First-principles data

| compound | symmetry | functional | remark | result |
|---|---|---|---|---|
| orthorhombic CsFeBr4 | Pnma, #62 | r2SCAN+U+rVV10 | - | ΔE to next VB (same spin) 0.00 eV |
| monoclinic BaLa2F8 | C2/m, #12 | DFT (r2SCAN) | elastically unstable | ρ 5.35 g cm⁻³ |
| rhombohedral KSc(CO3)2 | R-3, #148 | DFT (r2SCAN) | - | CBM effective mass 1.30 m0 |
| triclinic C16H22N2O20P4Zn3 | P-1, #2 | r2SCAN+rVV10 | - | CBM effective mass 22.00 m0 |
| monoclinic Hf3Zr2Fe2 | C2/m, #12 | DFT (r2SCAN) | - | absolute local spin moment on Fe including SOC 1.14 Bohr magnetons |
| CsMo2O2(PO4)(P2O7) | P2/c | r2SCAN+U | - | K/G 1.45; longitudinal wave velocity 3.71 km s⁻¹; transverse sound velocity 2.22 km s⁻¹; average sound speed v_avg 2.46 km s⁻¹; characteristic Debye temperature Θ 296 K; minimum lattice contribution to the thermal conductivity 0.74 W/(m·K) |
| Ca2CoNi3Ge4 | P-4m2 | DFT (r2SCAN) | - | ρλ along the worst axis 31.7 ×10⁻¹⁶ Ω m² |
| δ-uranic oxide | - | DFT (r2SCAN) | - | electron DOS effective mass 14 m0; effective density of states for electrons at T = 300 K 1.3e+21 cm⁻³; energy difference between the first and second conduction bands 0.08 eV; hole effective mass m_p* 0.85 m0; density-of-states mass m_d* for holes 1.8 m0; effective density of states for holes at T = 300 K 6.2e+19 cm⁻³ |
| trigonal LaRh2O6 | P-31m, #162 | DFT (r2SCAN) | - | CBM effective mass 12.00 m0 |
| monoclinic PbZr3O7 | P2_1/m, #11 | DFT (r2SCAN) | - | V_zz(Pb) -32.3 ×10²¹ V/m²; lead electric field gradient (EFG) asymmetry parameter 0.48 |
| spiroffite-type Co2Te3O8 | - | r2SCAN+U | - | V_zz(Co) -7.07 ×10²¹ V/m²; cobalt electric field gradient (EFG) asymmetry parameter 0.66; Co quadrupolar coupling constant C_Q (absolute value) 71.8 MHz; highest Co NQR frequency 14.7 MHz |
| Ru4Ir3 | P63/m | DFT (r2SCAN) | - | colour parameter L* 86; color coordinate a* -2; color parameter b* -3; CIELAB chroma 3 |